hydroxylated wz-ZnO(0001) (5.6 μ-OH nm⁻²), surface Zn atom (bonded to 3 O, and to C of the adsorbate; 1.0 Å below the adsorbate-free surface's top heavy atom) beside reacted ZnEt2 (split into C2H5Zn (on O) and C2H5 (on Zn)), surface coverage 0.92 nm⁻² | r2SCAN ΔSCF on r2SCAN+rVV10 geometries (remark: its lab check passed, but had no case like this; the slab has an unscreened polarization field; the slab's own field lowers the top's lines by roughly 0.2 eV against the substrate's; its calibration, in a metal, may not carry over; other products may be lower) | core-level Zn 2p3/2 binding energy (from the vacuum level of the adsorbate-free surface, calibrated to one measured line): 1024.02 eV